| Crystal | Case | Theory | Result |
|---|---|---|---|
| [Cd(C2H7NO)(OH)(H2O)4]+ (solvent: water) | octahedral, singlet, ligand bound by 1 amine N, protonated at alcohol O; ligand, in any protonation state: ethanolamine | B3LYP-D4/C-PCM with 12 explicit outer waters | mean bond length from Cd to the ligand's amine N 2.340 Å; mean bond length from Cd to hydroxide 2.241 Å; mean bond length from Cd to water 2.416 Å; number of hydrogen bonds donated to the outer waters 9; number of hydrogen bonds accepted from the outer waters 4 |
| [Cd(C2H4NO2)2(H2O)2](aq) | octahedral, singlet, ligand bound by 2 amine N and 2 carboxyl O; ligand, in any protonation state: glycinate | B3LYP-D4/C-PCM with 12 explicit outer waters | mean bond length from Cd to the ligand's amine N 2.300 Å; mean bond length from Cd to the ligand's carboxyl O 2.426 Å; mean bond length from Cd to water 2.385 Å; number of hydrogen bonds donated to the outer waters 5; number of hydrogen bonds accepted from the outer waters 8 |